Computed values

Compound & Symmetry & Method & Theoretical direct gap Eg^dir [eV] \\
\hline
RaCeO3 & Pm-3m & r²SCAN & 2.61 \\
CaInBr3 & Cmcm & HSE06 & 3.98 \\